{"formula": "barium zirconate", "sg": "I4/mcm, tetragonal", "case": "(100) face, 6.0 Å film", "xc": "r²SCAN", "E_vac − E_VBM [eV]": 4.9}
{"formula": "MgCdHf2Re4Fe4", "sg": "P1, triclinic", "xc": "PBEsol", "formation energy [eV/atom]": 0.0}